Simulation summary

crystal  symmetry  case  method  remark  result
Ni1 Os2 W1  P4/mmm, tetragonal  -  DFT (r2SCAN)  -  C13 270.8 GPa; C33 496.0 GPa; C44 228.8 GPa; Poisson's ratio (Voigt–Reuss–Hill average) 0.272; longitudinal wave velocity of the polycrystalline aggregate 5.545 km/s; shear sound speed (polycrystalline) 3.105 km/s
Li4TiS4  I-42m  -  DFT (r2SCAN)  -  C13 17.37 GPa; C33 33.71 GPa; C44 13.03 GPa; Poisson's ratio (Voigt–Reuss–Hill average) 0.268; longitudinal wave velocity of the polycrystalline aggregate 5.072 km/s; shear sound speed (polycrystalline) 2.854 km/s
Au1 C4 Cu1 K2  P4/mmm, tetragonal  -  DFT (r2SCAN)  -  C13 1.32 GPa; C33 386.6 GPa; C44 1.73 GPa; Poisson's ratio (Voigt–Reuss–Hill average) 0.292
Co2 Hf1 In2 Ir2 Zr1  P-4m2, tetragonal  -  DFT-PBEsol  -  C13 160.4 GPa; C33 247.4 GPa; C44 99.15 GPa; maximum site-projected spin moment 0.987 μ_B; Poisson's ratio (Voigt–Reuss–Hill average) 0.333; longitudinal wave velocity of the polycrystalline aggregate 4.681 km/s
kesterite Cu2ZnSiS4  I-4  on the lattice of Cu2ZnGeS4  hybrid DFT (HSE06)  -  C13 52.50 GPa; C33 101.2 GPa; C44 48.38 GPa; Poisson's ratio (Voigt–Reuss–Hill average) 0.273; longitudinal wave velocity of the polycrystalline aggregate 5.467 km/s; shear sound speed (polycrystalline) 3.056 km/s
Al1 Cu1 Mg2 Se4  I-42m, tetragonal  -  vdW-DF  -  C13 39.66 GPa; C33 62.07 GPa; C44 26.92 GPa; Poisson's ratio (Voigt–Reuss–Hill average) 0.321; longitudinal wave velocity of the polycrystalline aggregate 4.470 km/s; shear sound speed (polycrystalline) 2.296 km/s
Ba6NiMn  P-31c  -  DFT-PBEsol  not the ground state  C13 6.28 GPa; C33 22.97 GPa; C44 7.14 GPa; maximum site-projected spin moment 3.660 μ_B; Poisson's ratio (Voigt–Reuss–Hill average) 0.237; longitudinal wave velocity of the polycrystalline aggregate 2.201 km/s
Gd3 Si2  P4/mbm, tetragonal  -  DFT-PBEsol  -  C13 48.75 GPa; C33 97.61 GPa; C44 57.87 GPa; maximum site-projected spin moment 7.154 μ_B; Poisson's ratio (Voigt–Reuss–Hill average) 0.239; longitudinal wave velocity of the polycrystalline aggregate 4.256 km/s
Cr7Ga  I4/mmm  -  DFT-PBEsol  doubtful  C13 94.48 GPa; C33 345.4 GPa; C44 113.7 GPa; maximum site-projected spin moment 1.114 μ_B; Poisson's ratio (Voigt–Reuss–Hill average) 0.172; longitudinal wave velocity of the polycrystalline aggregate 6.091 km/s
C1 Cu1 N1 Se1  P6_3mc, hexagonal  -  DFT-PBEsol  -  C13 31.51 GPa; C33 188.2 GPa; C44 8.44 GPa; median energy of optical transitions 4.893 eV; Poisson's ratio (Voigt–Reuss–Hill average) 0.359; longitudinal wave velocity of the polycrystalline aggregate 4.305 km/s
C1 Lu2  P-3m1, trigonal  -  DFT (r2SCAN)  -  C13 16.32 GPa; C33 160.5 GPa; Poisson's ratio (Voigt–Reuss–Hill average) 0.330
Mo1 Ni1 Ti2  P4/mmm, tetragonal  -  DFT (r2SCAN)  -  C13 105.6 GPa; C33 287.9 GPa; C44 35.38 GPa; Poisson's ratio (Voigt–Reuss–Hill average) 0.376; longitudinal wave velocity of the polycrystalline aggregate 5.708 km/s; shear sound speed (polycrystalline) 2.547 km/s
In2 Mg1 O6 Si1  R-3, rhombohedral  in the MgY2SiO6 lattice  DFT (r2SCAN)  -  C13 57.08 GPa; C33 293.3 GPa; C44 80.37 GPa; Poisson's ratio (Voigt–Reuss–Hill average) 0.252; longitudinal wave velocity of the polycrystalline aggregate 6.762 km/s; shear sound speed (polycrystalline) 3.892 km/s
Ge1 Hf1 Ru1  P-6m2, hexagonal  -  DFT-PBEsol  -  C13 95.27 GPa; C33 276.9 GPa; C44 49.13 GPa; Poisson's ratio (Voigt–Reuss–Hill average) 0.367; longitudinal wave velocity of the polycrystalline aggregate 4.685 km/s; shear sound speed (polycrystalline) 2.150 km/s
SnBi2HfO6  R3  -  DFT-PBEsol  -  C13 45.04 GPa; C33 58.95 GPa; C44 23.11 GPa; Poisson's ratio (Voigt–Reuss–Hill average) 0.392; longitudinal wave velocity of the polycrystalline aggregate 3.323 km/s; shear sound speed (polycrystalline) 1.401 km/s
RbMg4Sb3  P4/mmm  -  DFT-PBEsol  -  C13 10.01 GPa; C33 33.48 GPa; C44 6.41 GPa; Poisson's ratio (Voigt–Reuss–Hill average) 0.271; longitudinal wave velocity of the polycrystalline aggregate 3.258 km/s; shear sound speed (polycrystalline) 1.825 km/s
Co2 Lu3 Zn1  P4/mmm, tetragonal  -  DFT (r2SCAN)  -  C13 54.01 GPa; C33 124.9 GPa; C44 55.13 GPa; maximum site-projected spin moment 1.240 μ_B; Poisson's ratio (Voigt–Reuss–Hill average) 0.243; longitudinal wave velocity of the polycrystalline aggregate 3.776 km/s
Fe1 Ir4 Sn1 Zn2  P4/mmm, tetragonal  -  DFT (LDA)  -  C13 217.2 GPa; C33 340.8 GPa; C44 130.0 GPa; maximum site-projected spin moment 3.121 μ_B; MAE (positive for easy axis) -0.739 meV per atom; magneto-crystalline anisotropy energy (MAE) per volume (positive values favour an easy axis) -8.561 MJ/m³
Be1 N2 Pb1  I-42d, tetragonal  -  DFT (r2SCAN)  -  C13 105.5 GPa; C33 211.6 GPa; C44 111.5 GPa; Poisson's ratio (Voigt–Reuss–Hill average) 0.257; longitudinal wave velocity of the polycrystalline aggregate 5.501 km/s; shear sound speed (polycrystalline) 3.144 km/s
Ga4 Ir2 Mn1  R-3m, rhombohedral  -  DFT-PBEsol  -  C13 104.5 GPa; C33 267.4 GPa; C44 46.31 GPa; maximum site-projected spin moment 3.159 μ_B; Poisson's ratio (Voigt–Reuss–Hill average) 0.354; longitudinal wave velocity of the polycrystalline aggregate 4.585 km/s
C1 Mn2  P-3m1, trigonal  -  hybrid DFT (HSE06)  -  C13 35.10 GPa; C33 248.3 GPa; C44 51.65 GPa; maximum site-projected spin moment 3.147 μ_B; Poisson's ratio (Voigt–Reuss–Hill average) 0.224; longitudinal wave velocity of the polycrystalline aggregate 6.162 km/s
Ag2 Al3 Co1 Mo2  P4mm, tetragonal  -  DFT-PBEsol  -  C13 107.6 GPa; C33 237.0 GPa; C44 79.03 GPa; maximum site-projected spin moment 1.408 μ_B; Poisson's ratio (Voigt–Reuss–Hill average) 0.319
Br1 La1 O2 Pb1  I4mm, tetragonal  -  DFT-PBEsol  -  C13 17.58 GPa; C33 28.18 GPa; C44 15.27 GPa; Poisson's ratio (Voigt–Reuss–Hill average) 0.239; longitudinal wave velocity of the polycrystalline aggregate 3.013 km/s; shear sound speed (polycrystalline) 1.764 km/s
Br1 Ir1 Te1  P3m1, trigonal  -  r²SCAN+rVV10  -  C13 18.41 GPa; C33 25.33 GPa; C44 9.40 GPa; Poisson's ratio (Voigt–Reuss–Hill average) 0.276
Fe5 Ge1  P4/mmm, tetragonal  -  DFT-PBEsol  doubtful: it relaxed to a cell whose proportions differ from the given one's by over 8%  C13 170.3 GPa; C33 316.5 GPa; C44 117.3 GPa; maximum site-projected spin moment 2.401 μ_B; Poisson's ratio (Voigt–Reuss–Hill average) 0.303; longitudinal wave velocity of the polycrystalline aggregate 5.950 km/s
Au1 Pd1 V2  P4/mmm, tetragonal  -  DFT (r2SCAN)  -  C13 152.7 GPa; C33 309.6 GPa; C44 120.5 GPa; Poisson's ratio (Voigt–Reuss–Hill average) 0.305; longitudinal wave velocity of the polycrystalline aggregate 5.332 km/s; shear sound speed (polycrystalline) 2.826 km/s
Ag1 Au1 Fe4 Y6  I4/mmm, tetragonal  -  DFT (r2SCAN)  doubtful: it relaxed to a cell whose proportions differ from the given one's by over 8%  C13 40.07 GPa; C33 124.3 GPa; C44 26.14 GPa; maximum site-projected spin moment 2.753 μ_B; Poisson's ratio (Voigt–Reuss–Hill average) 0.293; longitudinal wave velocity of the polycrystalline aggregate 4.013 km/s
In1 La1 Se1 Te1  R3m, rhombohedral  -  BLYP  -  C13 8.81 GPa; C33 22.94 GPa; C44 9.28 GPa; Poisson's ratio (Voigt–Reuss–Hill average) 0.235; longitudinal wave velocity of the polycrystalline aggregate 2.614 km/s; shear sound speed (polycrystalline) 1.538 km/s
Ag1 Ge1 Pd2  P4/mmm, tetragonal  -  DFT-PBEsol  -  C13 151.4 GPa; C33 189.9 GPa; C44 59.02 GPa; Poisson's ratio (Voigt–Reuss–Hill average) 0.385; longitudinal wave velocity of the polycrystalline aggregate 4.462 km/s; shear sound speed (polycrystalline) 1.931 km/s
La2ScTe  R-3m  -  DFT-PBEsol  -  C13 32.80 GPa; C33 60.81 GPa; C44 28.18 GPa; Poisson's ratio (Voigt–Reuss–Hill average) 0.310; longitudinal wave velocity of the polycrystalline aggregate 3.312 km/s; shear sound speed (polycrystalline) 1.739 km/s
Cu1 Pd2 Ta1  I4/mmm, tetragonal  -  HISS  -  C13 173.7 GPa; C33 343.9 GPa; C44 108.7 GPa; Poisson's ratio (Voigt–Reuss–Hill average) 0.339
Br2 I2 Rb2 Sn1  I4/mmm, tetragonal  -  hybrid DFT (HSE06)  -  C13 5.64 GPa; C33 22.76 GPa; C44 3.07 GPa; Poisson's ratio (Voigt–Reuss–Hill average) 0.314; longitudinal wave velocity of the polycrystalline aggregate 2.392 km/s; shear sound speed (polycrystalline) 1.245 km/s